Computed values

Task: estimate the HSE06 result for Tl₂MnGeTe₄ (I4̄2m).
Answer: calculated Eg^dir 0.80 eV and calculated Eg (with SOC) 0.66 eV